Calculated properties

With WC, we obtain for a neutral Sn vacancy in AgSnSe2 [R-3m] (28-atom cell) an average DOS within approximately ±0.4 eV of the Fermi level of 0.380 states/eV per atom.
With DFT (PBEsol), we obtain for a neutral native Si interstitial (Si_i) in ThPt2Si2 [P4/nmm] (30-atom cell) an average DOS within approximately ±0.4 eV of the Fermi level of 0.350 states/eV per atom.
With DFT (PBEsol), we obtain for a N substitutional on C (N_C) (next to 2 B and 1 C) in LiB3C3 [Amm2] (1 in 12) an average DOS within approximately ±0.4 eV of the Fermi level of 0.314 states/eV per atom.
With DFT (PBE), we obtain for AlB2-type MoB2 an average DOS within approximately ±0.4 eV of the Fermi level of 0.483 states/eV per atom.
With r2SCAN meta-GGA, we obtain for CoCuInSb [Pmn21] an average DOS within approximately ±0.4 eV of the Fermi level of 0.538 states/eV per atom.
Calculations on an As substitutional on P (As_P) (site 2 of 2) in Fe2P [P-62m] (1 in 9) with DFT (PBE) yield an average DOS within approximately ±0.4 eV of the Fermi level of 0.921 states/eV per atom, a spin polarization near the Fermi level of -50.18 %, a net spin magnetic moment per cell of 26.25 μ_B and a maximum local spin moment of 2.214 μ_B.
Calculations on MoReS3Te [P3m1] with r2SCAN+rVV10 yield an average DOS within approximately ±0.4 eV of the Fermi level of 0.304 states/eV per atom.
Calculations on a Ge substitutional on Ga (Ge_Ga) (next to 8 Ga, 3 W and 1 Zr) in ZrWGa6 [C2/m] (16.7% Ge) with DFT (PBE) yield an average DOS within approximately ±0.4 eV of the Fermi level of 0.441 states/eV per atom.
Calculations on BaSrAl8 [C2/m] with PBE+D3(BJ) yield an average DOS within approximately ±0.4 eV of the Fermi level of 0.288 states/eV per atom.
With r2SCAN meta-GGA, we obtain for an O substitutional on H (O_H) in ε-TiH2 (12.5% O) an average DOS within approximately ±0.4 eV of the Fermi level of 0.336 states/eV per atom.
With DFT (PBEsol), we obtain for Sb substituting for Ge in CGeSi6 [P3m1] (1 in 4) an average DOS within approximately ±0.4 eV of the Fermi level of 0.124 states/eV per atom.
Calculations on C15 Laves phase BaPd2 with r2SCAN+rVV10 yield an average DOS within approximately ±0.4 eV of the Fermi level of 0.235 states/eV per atom.
Calculations on neutral interstitial Cu (Cu_i) in TaSnSe4 [P-3m1] (24-atom cell) with DFT (PBE) yield an average DOS within approximately ±0.4 eV of the Fermi level of 0.377 states/eV per atom, a net spin magnetic moment per cell of 0.000 μ_B and a maximum local spin moment of 0.000 μ_B.
Calculations on HfZn2Ge [P4/mmm] with r2SCAN meta-GGA yield an average DOS within approximately ±0.4 eV of the Fermi level of 0.330 states/eV per atom.
Calculations on TaTi3 [Fm-3m] with DFT (PBEsol) yield an average DOS within approximately ±0.4 eV of the Fermi level of 2.000 states/eV per atom and a maximum local spin moment of 0.003 μ_B.
With r2SCAN meta-GGA, we obtain for TaVNbWO8 [Imm2] an average DOS within approximately ±0.4 eV of the Fermi level of 0.312 states/eV per atom.
With DFT (PBE), we obtain for TiNiSi2 [P4/mmm] an average DOS within approximately ±0.4 eV of the Fermi level of 0.507 states/eV per atom.
Calculations on IrPd3 [Pm-3m] with DFT (PBE) yield an average DOS within approximately ±0.4 eV of the Fermi level of 1.520 states/eV per atom, a maximum zone-centre phonon frequency ω_max of the modelled cell of 218.6 cm⁻¹, an intraband plasma frequency ωp (isotropic average) of 7.511 eV, an orientationally averaged ρλ figure of merit of 4.598 10⁻¹⁶ Ω m², a mixing energy relative to Pd and Ir in the Fm-3m structure of 139.8 meV atom⁻¹ and a Voigt–Reuss–Hill shear modulus of 82.97 GPa.
With rev-vdW-DF2, we obtain for a Br substitutional on Te (Br_Te) (next to 3 W) in TaWTe4 [P-6m2] (under -3% of biaxial strain in the (0001) plane, 6.25% Br) (remark: doubtful: the cells may differ in a second way, such as a distortion that only some of them made, so their differences needn't come from the stated change) an average DOS within approximately ±0.4 eV of the Fermi level of 0.515 states/eV per atom.
With DFT (PBE), we obtain for the neutral Ge vacancy (V_Ge) (next to 4 Ge) in SnGe2 [P3m1] (24-atom cell) an average DOS within approximately ±0.4 eV of the Fermi level of 0.248 states/eV per atom.
Calculations on Ir5Sn7 [I4mm] with rSCAN (remark: doubtful) yield an average DOS within approximately ±0.4 eV of the Fermi level of 0.312 states/eV per atom.
Calculations on CuZnSe2 [R3m] with optB88-vdW yield an average DOS within approximately ±0.4 eV of the Fermi level of 0.525 states/eV per atom.
With DFT (PBEsol), we obtain for a Ga substitutional on Si (Ga_Si) in MnP-type NiSi [Pnma] (under -0.5% of biaxial strain in the (001) plane, 6.25% Ga) an average DOS within approximately ±0.4 eV of the Fermi level of 0.275 states/eV per atom.
With DFT-LDA, we obtain for a neutral Pb antisite on the Pt site (Pb_Pt) (site 3 of 4) in Pt10HgPbSi2 [Pmmm] (28-atom cell) an average DOS within approximately ±0.4 eV of the Fermi level of 0.292 states/eV per atom.